Computed values

When Cs6Ni5F16 (space group Cmce) is calculated with r2SCAN+U shifted to the HSE06 gap, the RI at 589 nm (along a) is 1.54, the RI at 589 nm (along b) is 1.55 and the refractive index at 589 nm for light polarized along c is 1.55.

When VSb3(PO4)4 (space group Pm) is calculated with r2SCAN+U shifted to the HSE06 gap, the RI at 589 nm (vibration direction 33° from a) is 1.85, the index of refraction at 589 nm for light polarized 40° from the c-axis is 1.93 and the RI at 589 nm (along b) is 1.96.

We ran r2SCAN+rVV10 shifted to the HSE06 gap on TlScI4 (space group C2/m) and found that its refractive index at 589 nm nearly normal to the bc plane is 2.33, its RI at 589 nm (along b) is 2.42 and its index of refraction at 589 nm for light polarized 3° from the c-axis is 2.65.

When Tl2HgPaBr6 (space group P1) is calculated with r2SCAN+rVV10 shifted to the HSE06 gap, the RI at 589 nm (vibration direction 24° from a) is 1.98, the index of refraction at 589 nm for light polarized 18° from the c-axis is 2.03 and the n (λ = 589 nm, E at 47° to b) is 2.07.